r2SCAN-D4//ωB97X-D3(BJ) gives the gas-phase dissociative ionization e⁻ + GeCl2(NEt2) → GeCl(NEt2)⁺ + Cl + 2 e⁻ (remark: not checked against measurements) a thermochemical threshold at 0 K of 10.17 eV.
transition-state theory on r2SCAN+rVV10 gives the reaction Ta(NMe2)5 → TaC8H23N4* + C2H6N* + H* (in which further bonds part too; Ta(NMe2)5 = pentakis(dimethylamido)tantalum) on bare Mo(110) (1.12 nm² cell, gas at 10 Pa) (remark: this method missed its lab check on sticking probabilities; a lower path may exist; other bonds change too) a base-10 logarithm of the reverse rate coefficient in s⁻¹ at 250 °C of -10.5 and a lg of the reactive collision probability at the surface at 250 °C of 0.0.
rev-vdW-DF2 predicts that CH3CHC(O)CHC* on Ru(0001) (remark: this method missed its lab check) has a formation energy (gas-phase references: CH4, H2O, H2) of 3.87 eV.
ωB97M-V//PBE0-D3(BJ) gives the gas-phase reaction Sn(OAc)2 → Sn(OAc) + OAc (remark: not checked against measurements) a bond dissociation enthalpy (BDE) at 298 K of 414.1 kJ mol⁻¹, a ΔG (298 K, 1 bar) of 358 kJ mol⁻¹, a ΔG (500 K, 1 bar) of 318 kJ mol⁻¹ and a ΔG (700 K, 1 bar) of 279 kJ mol⁻¹.
r2SCAN ΔSCF on HSE06 geometries predicts that a Si atom (bonded to 4 N at 1.62 to 1.88 Å; 5.7 Å into the amorphous Si3N4 from the interface) in a stack of Si3N4 on Si(111) (remark: atoms' shifts narrowly missed their lab check; one small model of the interface; the frozen core made Si's shifts 12% too large in test molecules; includes this model's interface dipole) has a Si 2p CLS vs. mean BE inside the Si of 3.03 eV.
HSE06 on r2SCAN geometries predicts that a Zn atom (bonded to 4 O; 3.97 Å from the defect) at an O vacancy (charge +2; the missing O was bonded to 2 In and 2 Zn; nearest metals Zn at 2.1 Å, In at 2.1 Å, In at 2.5 Å, Zn at 2.7 Å and Zn at 3.3 Å) in amorphous In-Ga-Zn oxide (In:Ga:Zn = 1:1:2) (remark: such values missed their lab check; a learned potential made the glass) has a C_Q(⁶⁷Zn) of -19.5 MHz.
r2SCAN-D4//ωB97X-D3(BJ) predicts that the ionizing collision of an electron with a free RuCl2(CO)4 molecule producing RuCl(CO)4 + Cl⁺ + 2e (remark: not checked against measurements) has a thermochemical threshold at 0 K of 16.09 eV.
CCSD(T)//ωB97X-D3(BJ) gives the gas-phase oxidative addition Rh(CH2CHCH2)(CO)2 + H2O → RhH(CH2CHCH2)(OH)(CO)2 (remark: the same calculation in ωB97M-V missed its lab check on transition metals' reaction enthalpies; a species has a lower, rearranged form) a 298 K reaction enthalpy of 100.0 kJ mol⁻¹.
r2SCAN+rVV10 gives layered hexagonal (held flat) Al0.67Sc0.33N with In on 2.08% of the cation sites (stress-free, one quasi-random Al31Sc16InN48 cell) an effective CN of Al of 4.6, an average length of bonds to Al of 1.978 Å, an effective CN of Sc of 4.8, an average length of bonds to Sc of 2.111 Å, an effective CN of In of 4.7 and an average length of bonds to In of 2.167 Å.
ωB97M-V//ωB97X-D3(BJ) gives gas-phase abstraction from IrF6 by atomic hydrogen to form IrF5 and HF (remark: this method missed its lab check on activation energies; spin-contaminated; part of the path wasn't followed, so the barrier may be higher; strong spin-orbit coupling is left out) an enthalpy of activation at 298 K (triplet pathway, from separated reactants) of 1.3 kJ mol⁻¹.
r2SCAN+rVV10 predicts that a neutral S atom on C's site in 4H-SiC(000-1) with an adlayer of H (0.98 nm² cell) (remark: the dopant has lost some of that site's bonds) has a change in the cell's outward dipole (with S in the top atomic layer, from the slab with S in the fifth atomic layer) of -0.24 e Å.
CCSD(T)//ωB97X-D3(BJ) predicts that the protonolysis channel of the gas-phase TaF5 + CH3CH(CH3)OH reaction leading to Ta(CH3CH(CH3)O)F4 + HF (remark: the same calculation in ωB97M-V missed its lab check on transition metals' reaction enthalpies) has a 298 K reaction enthalpy of -7.6 kJ mol⁻¹.
r2SCAN+rVV10 predicts that layered hexagonal GaN (layers constrained to be planar) with 50% of all cations replaced by Sc, exclusively in alternate basal planes (stress-free, Ga24Sc24N48 cell) (remark: not checked against measurements) has an energy relative to the wurtzite-type (B4) structure of 100.8 meV per formula unit.
ωB97M-V//r2SCAN+rVV10 predicts that the reaction Ru(chd)(CO)3 → Ru(chd)(CO)2* + CO (Ru(chd)(CO)3 = tricarbonyl(1,3-cyclohexadiene)ruthenium) at a full inhibitor layer of acetic acid (bound by AcOH + NH2* → C2H3O2* + NH3; 4.3 per nm²), less one molecule per cell, on amorphous Si3N4 with 4.3 NH2 and 4.3 NH per nm² (1.16 nm² cell) (remark: not checked against measurements; an unconfirmed saddle; its edge-sharing tetrahedra may be unusually reactive; one patch of a glass that a learned potential made; the slab has a lower form) has an ETS relative to the separated reactants of 0.61 eV, a transition-state energy relative to the adsorbed state of 1.51 eV and an ETS(inhibited) − ETS(uninhibited), each at its best site of -0.15 eV.
LAK on r2SCAN geometries gives a Ga atom (bonded to 4 O; 3.52 Å from the defect) at interstitial H (charge -1; as a hydroxyl; nearest metals Ga at 2.6 Å, Ga at 2.6 Å, Ga at 2.8 Å, Ga at 2.9 Å and Ga at 3.1 Å) in amorphous Ga2O3 (remark: such values missed their lab check; a learned potential made the glass; metals trap two of the electrons, and in HSE06 such forms are almost never as stable as charge +1; includes a lasting rearrangement of the glass) a C_Q (e²qQ/h) of ⁷¹Ga of -8.5 MHz.
HSE06-D3(BJ) on r2SCAN+rVV10 geometries predicts that a 5-layer stack of WSe2 in AbA BcB CaC AbA BaB stacking (sites lettered from the bottom, anions in capitals) (remark: not checked against measurements) has a potential step (top vacuum minus bottom vacuum) of -137.3 mV and a vertical 2D polarization (up is positive) of -1.216 pC/m.
PBEsol ΔSCF on r2SCAN+rVV10 geometries gives a C atom (bonded to 3 H and S) of intact adsorbed MeSH on bare NiSi(010), in the setting Pnma, whose b is the shortest axis (coverage 0.89 per nm²) (remark: its lab check passed, but had no case like this; the thin slab distorts; the surface is metastable, as it has a lower form; at best metastable, as a reacted form is lower) a C 1s core-level binding energy relative to EF (calibrated against one experimental peak) of 285.39 eV.
r2SCAN+rVV10 gives the reaction Si-O + H2O → Si-OH + H-O of one molecule with one Si-O bond in a-Al2SiO5 (at one 1.6 Å bond picked as typical, with the attacked Si bonded to 4 O, and the leaving O to 2 Si at an angle of 137° to the bond, with the molecule beside it, before it reacts) (remark: a learned potential made the glass; other bonds change too) a Bader atomic charge Q of the attacked silicon centre of 3.25 e, a Bader charge on the leaving O atom of -1.64 e, a Bader effective charge of the O atom originating from the molecule of -1.34 e and a partial charge (Bader) on the transferred H of 0.65 e.
RPBE-D3//r2SCAN+rVV10 gives EtOH adsorbed on hydroxylated monoclinic HfO2(001), with 7.6 bridging OH per nm² (coverage 0.95 per nm², intact) (remark: not checked against measurements) an E_ads (negative for stable adsorption) of -0.95 eV.
HSE06//r2SCAN+rVV10 gives the removal of one surface atom as H2O(g) on a-SiO2 with free OH groups (restructured, HF uptake of 0.7 molecules nm⁻²) (1.45 nm² cell) (remark: not checked against measurements; a rebuilt layer, which a real surface needn't reach; an upper bound; one patch of a glass that a learned potential made) a lowest-energy removal cost among the sites examined, any ligands taken off the surface of 1.74 eV.
HSE06//r2SCAN+rVV10 gives the reaction HBr(g) → HBr(surface, split or whole) on initially clean monoclinic ZrO2(-111) with 6.8 HBr per nm² adsorbed (1.33 nm² cell) (remark: not checked against measurements; a rebuilt layer, which a real surface needn't reach) an average reaction energy from zero to this coverage of -1.13 eV and an interval-averaged reaction energy (coverage from 5.3/nm² to the current coverage) of -0.22 eV.
r2SCAN+rVV10 predicts that a shorted MIM capacitor with a wurtzite Al0.67Sc0.33N(0001) dielectric and Pt(111) electrodes (8 cation planes thick, ordered alloy with zigzag chains of the rarer cation, fcc Pt strained to fit the film, abrupt single-domain model) (remark: not checked against measurements) has a polarization along the film normal for the mid-film geometry at zero electric field, with respect to the layered hexagonal structure of 108.1 μC/cm², a D at the film center of 109.1 μC/cm², an out-of-plane strain at the film center relative to bulk with the same in-plane lattice parameters of 0.2 % and a mean out-of-plane polar shift between the cation and anion sublattices in the bulk of 0.50 Å.
CCSD(T)//PBE0-D3(BJ) gives the gas-phase reaction BCpCl2 → BCl2 + Cp (remark: not checked against measurements) a bond dissociation enthalpy (BDE) at 298 K of 359.2 kJ mol⁻¹.
r²SCAN gives V_O near the interface of HfO2/SiO2 on Si0.75Ge0.25(001) pseudomorphically strained to Si (0.1 Å into the amorphous SiO2 from interface 1, the upper (001) face of Si0.75Ge0.25 against SiO2, at a site bonded to 2 Si, Fermi level at the VBM of Si0.75Ge0.25, against O2 molecules) (remark: one site in one model; not checked against measurements) a defect formation energy in charge state 0 of 4.68 eV, a defect formation energy in charge state -1 of 7.16 eV and a defect formation energy in charge state -2 of 8.17 eV.
LAK on r2SCAN geometries gives a Ga atom (bonded to 4 O at 1.81 to 1.91 Å) (the higher in coupling of 2 such) in amorphous phase of In-Ga-Zn-O with 2:2:1 cation stoichiometry (defect-free, quenched sample 8) (remark: such values missed their lab check; a learned potential made the glass) a C_Q (e²qQ/h) of ⁷¹Ga of 23.0 MHz.
ωB97M-V/SMD//B3LYP-D4 predicts that aqueous-phase Si–Cl scission of SiCl3-Cl by the OH⁻ ion (3 further explicit waters, etchant at 1 mol/L, associative path) (remark: this method missed its lab check) has a Gibbs energy of activation at 25 °C taken as the largest increase from the reactants or any preceding minimum of 51.1 kJ mol⁻¹, a log10 of the reaction rate per bond in 1/s from the Eyring equation at 25 °C with 1 M etchant of 3.8 and a log10 of the bimolecular Eyring rate constant per bond (L mol⁻¹ s⁻¹, 25 °C, dilute limit) of 3.8.
harmonic transition-state theory on r2SCAN+rVV10//rev-vdW-DF2 predicts that the reaction Mo((CH3)3CN)2(NH2)* → Mo((CH3)3CNH)((CH3)3CN)(NH)* on Mo/N-terminated β-Mo2N(001) (remark: the same calculation in rev-vdW-DF2 missed its lab check on barriers; the program warned about an electronic state) has a 200 °C forward rate constant, log10(k/s⁻¹) of -0.1, a 300 °C forward rate constant, log10(k/s⁻¹) of 2.3, a 400 °C forward rate constant, log10(k/s⁻¹) of 4.0 and a log10 of the reverse rate constant in s⁻¹ at 300 °C of 4.0.
LAK on r2SCAN geometries gives a Zn atom (bonded to 4 O at 1.98 to 2.04 Å) in non-crystalline In-Zn oxide of metal composition In:Zn = 2:1 (defect-free, quenched sample 2) (remark: such values missed their lab check; a learned potential made the glass) a C_Q(⁶⁷Zn) of 11.3 MHz.
ωB97M-V/C-PCM//B3LYP-D4 gives the wet-etch step in which H3PO4 in water breaks the Si-O bond of the SiO2 cluster model SiF3-OSi(OSiH3)3 (3 further explicit waters, etchant at 1 mol/L, associative path) (remark: this method missed its lab check) a free energy of the pre-reaction complex with respect to the isolated reactants at 25 °C of 17.3 kJ mol⁻¹, a G_rel of the 1st intermediate (adduct, T = 25 °C, referenced to separated reactants) of 22.7 kJ mol⁻¹, a G(INT2, adduct) − G(separated reactants) at 25 °C of 47.5 kJ mol⁻¹, a Gibbs free energy of TS3 (Si-O bond cleavage) relative to the separated reactants at 25 °C of 52.0 kJ mol⁻¹ and a Gibbs energy ΔG of the post-reactive complex relative to the reactants at infinite separation (25 °C) of 36.3 kJ mol⁻¹.
r²SCAN gives a Zn atom (bonded to 4 O; 3.48 Å from the defect) at an O vacancy (charge 0; the missing O was bonded to 2 In and 1 Ga; nearest metals Ga at 1.5 Å, In at 1.8 Å, Zn at 3.2 Å, In at 3.3 Å and Zn at 3.4 Å) in amorphous In-Ga-Zn oxide (In:Ga:Zn = 5:1:6) (remark: such values missed their lab check; a learned potential made the glass; includes a lasting rearrangement of the glass) a C_Q(⁶⁷Zn) of -20.4 MHz and a η (EFG) of 0.35.
r²SCAN gives Pt migration by the interstitial mechanism in zinc-blende SiGe [F-43m] (an ordered alloy, path: the lowest for long-range travel, charge 0) (remark: not checked against measurements) an activation energy for migration under hydrostatic strain, volume change -1.5% of 0.544 eV, an activation energy for migration under hydrostatic strain, volume change +1.5% of 0.611 eV, a lowest migration barrier over all orientations under -2% biaxial strain in the (001) plane of 0.489 eV, a lowest migration barrier over all orientations under +2% biaxial strain in the (001) plane of 0.610 eV, an activation energy for migration in the most favorable orientation, uniaxially stressed along [110] to -1% strain of 0.533 eV and an activation energy for migration in the most favorable orientation, uniaxially stressed along [110] to +1% strain of 0.562 eV.
TASK predicts that near-interface V_O, monoclinic HfO2(001) on amorphous SiO2 (3.4 Å into the monoclinic HfO2 from interface 1, at a site bonded to 3 Hf) (remark: one site in one model; shallow levels aren't counted; the defect moves or rebonds away from this site) has a stable charge state with the Fermi level at the VBM of monoclinic HfO2 of 2 e and a stable q for EF = CBM of monoclinic HfO2 of -2 e.